Compound & Symmetry & System & Functional & Remark & Result \\
\hline
Sr$_2$AuAl & R3m, No. 160 & (11$\bar{2}$0) slab, 9.0 Å slab & r2SCAN & - & D(E) averaged from about 0.2 eV below to about 0.2 eV above E$_F$ 0.870 states/eV per atom \\
Cs2UO4 & I4/mmm & (100) surface, 10.9 Å film & r2SCAN & - & theoretical E$_g$^dir 1.250 eV \\
Hf4ZrC2N3 & I4mm & neutral N vacancy (site 3 of 3), 50-atom cell, from the pure elements & HSE06 & doubtful: it includes the strain energy of another functional's geometry & ΔE$_f$ 3.35 eV \\
Pd8Au & I4/mmm & - & r2SCAN & - & D(E) averaged from about 0.2 eV below to about 0.2 eV above E$_F$ 1.872 states/eV per atom \\
Pt3Pd & P63/mmc & (0001) surface, 7.0 Å film & HSE06 & - & D(E) averaged from about 0.2 eV below to about 0.2 eV above E$_F$ 0.950 states/eV per atom \\
Ga$_2$AlP$_2$Sb & Cm, No. 8 & (010) slab, 8.0 Å slab & N12-SX & - & theoretical E$_g$^dir 1.899 eV \\
HfNi$_6$Ge$_6$ & P6/mmm, No. 191 & - & vdW-DF-cx & doubtful: it includes the strain energy of another functional's geometry & enthalpy of formation -0.35 eV/atom \\
CaHfBr6 & Pmma & - & rVV10 & doubtful & hole effective mass (harmonic mean over directions) 1.135 mₑ \\
ScAuGa & P31m & Ni substituting for Au (next to 6 Ga and 3 Sc), 1 in 9 & OFR2 & - & D(E) averaged from about 0.4 eV below to about 0.4 eV above E$_F$ 0.328 states/eV per atom \\
Zr$_4$NiCu & P4/mcc, No. 124 & - & PET-OMat-S (machine-learned potential) & - & enthalpy of formation -0.23 eV/atom \\
Ag$_4$Si & P$\bar{4}$2$_1$c, No. 114 & (110) slab, 7.7 Å slab & HSEsol & doubtful: it includes the strain energy of another functional's geometry & E$_{surf}$ 1.02 J m⁻² \\
Ru$_3$RhAl$_4$ & P4/mmm, No. 123 & (110) slab, 10.5 Å slab & PBEsol & - & E$_{surf}$ 2.52 J m⁻² \\